Calculated properties

Crystal; Space group; Method; Density of states within about 0.4 eV of the Fermi level [states/eV per atom]
NaAlSi; P4/nmm, no. 129; GGA-PBEsol; 0.152